r2SCAN+rVV10 gives a neutral strontium vacancy defect in Sr2Sb (strontium antimonide) in I4/mmm (Wyckoff 4c, x = 0, y = 0.5, z = 0, strontium-rich) a formation enthalpy of 0.60 eV.
r²SCAN predicts that a neutral Si vacancy in NiPt3Si4 in P21/m (site 2e at 0.82 0.25 0.04, Si-rich) has a defect formation energy (no ionic relaxation) of 0.77 eV and a total magnetic moment change ΔM of 0.0 μB.
r2SCAN+U gives a random alloy of Ni0.875Zn0.125O in Fm-3m a mean Ni–O NN distance of 2.09 Å and a mean Zn–O NN distance of 2.11 Å.
HSE06 predicts that La on Li's site in ferroelectric LiTaO3 in R3c (remark: further charges may be stable) has a (2+/+) double donor level above the valence band of 4.64 eV and a (2+/+) double donor level below the conduction band of 0.77 eV.
r²SCAN gives the (10-11) surface of Sr6GaN5 in P63/mcm (ending in half a plane of GaN over Sr, from the bulk band edges) a valence band maximum below the vacuum level of 2.58 eV.
r²SCAN predicts that the (001) surface of BeCdSn2P4 (beryllium cadmium tin phosphide) in I-4 (terminated by a half-occupied layer of P, with CdSn beneath, from the bulk band edges) has an E_vac − E_CBM of 4.21 eV.
r2SCAN with HSE06 band edges predicts that oxygen-site nitrogen in Ba2TmNbO6 (barium thulium niobium oxide) in Fm-3m (optimal growth conditions for forming the defect) (remark: further charges may be stable) has a defect formation energy E^f for a mid-gap Fermi level of 1.58 eV.
r2SCAN with HSE06 band edges predicts that mercury-site lithium in Ag2 Ge1 Hg1 S4 in Pc (optimal growth conditions for forming the defect) (remark: further charges may be stable) has a defect formation energy E^f for a mid-gap Fermi level of 0.06 eV.